Calculated properties

Ga4Al (P4/mmm) | DFT-r2SCAN | average Ga Bader charge -0.23 e | average Al Bader charge 0.92 e
Sr₂ScNbO₆ (C2/m) | DFT-r2SCAN | average Sr Bader charge 1.63 e | average Sc Bader charge 2.10 e | average Nb Bader charge 2.86 e | average O Bader charge -1.37 e
BaIr12B6 (R-3m) | DFT-r2SCAN | average Ba Bader charge 1.35 e | average Ir Bader charge -0.20 e | average B Bader charge 0.18 e
La4InSnN (Cmcm) | DFT-r2SCAN | average La Bader charge 1.41 e | average In Bader charge -1.84 e | average Sn Bader charge -1.98 e | average N Bader charge -1.81 e